Computed values

MeNH2 adsorbed on α-cristobalite SiO2(101) with 2.4 OSiMe3 and 2.4 OH per nm², coverage 0.61 per nm², intact; HSE06-D3//r2SCAN+rVV10 (remark: not checked against measurements; distant slab atoms move, so it may depend on the cell's size; one of several forms of this termination); adsorption energy, negative when adsorption is favourable: -0.82 eV
BH3 adsorbed on fluorinated α-Al2O3(0001), with 15.3 bridging F per nm², coverage 0.73 per nm², intact; ωB97M-V//r2SCAN+rVV10 (remark: not checked against measurements; counts from the monomer, though the vapour can be largely dimers); adsorption energy, negative when adsorption is favourable: -0.20 eV
atomic F adsorbed on amorphous HfO2 with 6.7 F per nm², coverage of 0.84 × 10¹⁴ cm⁻²; HSE06-D3//r2SCAN+rVV10 (remark: not checked against measurements; one small patch, and a learned potential made the glass; the surface is metastable, as it has a lower form); adsorption energy, negative when adsorption is favourable: -2.55 eV; adsorption energy with respect to 1/2 F2(g): -1.78 eV
SiF2 on Si(100)(2×1) with a single OH and a single H on each dimer, the OH groups aligned on one side of the row, adsorbed without dissociation, 0.85/nm²; RPBE-D3//r2SCAN+rVV10 (remark: not checked against measurements; at best metastable, as a reacted form is lower in r2SCAN+rVV10); adsorption energy, negative when adsorption is favourable: -0.69 eV